HSE06 predicts that oxygen vacancy in amorphous indium–tungsten–zinc oxide (In:W:Zn atomic ratio 3:1:2) (mean across sites) (remark: a learned potential made the glass; not checked against measurements) has a minimum activation energy for a single vacancy jump, charge state +2 of 0.66 eV.

DD-PBE0 gives fluorine substituting for oxygen in amorphous InGaZnO4 generated with a cooling rate of 3 K/ps (mean across sites) (remark: a learned potential made the glass; not checked against measurements; a lower hop is often missed; one hop doesn't show how mobile it is) a lowest energy barrier for one F jump between sites at charge state +1 of 1.65 eV.